Computed values

Formula; Space group; Case; Theory; Result
ZnCd3O2S2; C2; -; DFT-r2SCAN; computed band gap 0.83 eV
PbZn₃S₂Se₂; #6; -; DFT (LDA); electron effective mass 0.44 electron masses
ZrRu₄Si₃; #123; -; DFT-PBEsol; "elastic constant C33 394.6 GPa; elastic constant C44 74.30 GPa; Poisson's ratio (Hill average) 0.328; longitudinal speed of sound in a polycrystal 6.580 km/s; transverse speed of sound in a polycrystal 3.331 km/s; elastic Debye temperature 468.2 K"
Sn5S2SeTe2; C2/m; -; MACE-MPA-0 (machine-learned potential); formation energy -0.35 eV per atom
In4S4TeSe; Imm2; -; MACE-MPA-0+D3(BJ) (machine-learned potential); "shear modulus (Hill average) 9.72 GPa; Young's modulus (Hill average) 24.86 GPa; Poisson's ratio (Hill average) 0.279; longitudinal speed of sound in a polycrystal 2.713 km/s; transverse speed of sound in a polycrystal 1.501 km/s; elastic Debye temperature 159.2 K"
GaSiO₃; #162; -; DSH; computed band gap 7.00 eV
KSbSe₂; #166; -; DFT-PBEsol; "elastic constant C33 58.93 GPa; elastic constant C44 24.10 GPa; Poisson's ratio (Hill average) 0.257; longitudinal speed of sound in a polycrystal 3.770 km/s; transverse speed of sound in a polycrystal 2.156 km/s; elastic Debye temperature 233.1 K"
Cu₂S; #224; -; DFT-HSE06; lowest optical phonon at the zone centre (negative if imaginary) 39.30 cm⁻¹
CaRh2; Fd-3m; -; DFT-PBEsol; density of states within about 0.2 eV of the Fermi level 1.097 states/eV per atom
Pb₄GeSn₃; #35; +2.4% [001] uniaxial strain; r2SCAN+SOC; volume 37.2 Å³ per atom
SrN₃F; #11; -; DFT-r2SCAN; computed band gap 4.83 eV
CaCu₂SiS₄; #121; -; DFT-r2SCAN; "lattice constant a 5.876 Å; density 3.429 g/cm³; mean distance to the nearest neighbour 2.257 Å"
RuCoNiAl₃; #99; under biaxial strain of -2% in the (001) plane; DFT (LDA); "density of states within about 0.2 eV of the Fermi level 0.404 states/eV per atom; energy relative to the unstrained cell 10.79 meV/atom; mean in-plane stress, positive in tension -7.444 GPa"
ScSi2; Cmcm; -; DFT-PBEsol; density of states within about 0.2 eV of the Fermi level 0.363 states/eV per atom
Pb₂Cd₂S₃Te; #8; +0.8% [010] uniaxial strain; DFT-HSE06; "longest distance from Te to its first shell of neighbours 3.452 Å; mean transverse strain -0.295 %"
ZrTiPt2Si2; P-4m2; -; DFT-r2SCAN; volume 17.9 Å³ per atom